Calculated properties

DFT (r2SCAN) run on interstitial H in amorphous InGaZnO4 of low density (5.53 g/cm³), charge -1, with H bonded to Zn at 1.62 Å, Zn at 1.76 Å, In at 2.21 Å, and 2.47 Å from the nearest O (remark: a learned potential made the glass; this method's wavenumbers just missed their lab check) finished: ω_max of H (harmonic) = 1652 cm⁻¹, QTAIM charge of H = -0.46 e